DFT results

wurtzite AlP (P63mc), Ga substituting for Al, 1 in 18 / MACE-MPA-0 (machine-learned potential) / substitutional energy 0.4 eV
AlSnN2H (P-6m2) / DFT-HSE06 / calculated maximum gap around the Fermi energy 1.201 eV / calculated occupied-unoccupied gap 1.201 eV
PdAl2 (311) (Fm-3m, #225), d_slab = 5.3 Å / DFT-r2SCAN / average distance from each atom to its closest neighbor 2.476 angstrom / distance between the top and bottom atomic planes of the slab 4.153 angstrom / shortest nearest-neighbor distance 2.442 angstrom
HfSnSi2O8 (I-4m2, #119), point defect Sb(Sn), 1 out of 4 / DFT-PBE / M_tot per cell 0.924 μ_B / maximum local spin moment 0.277 μ_B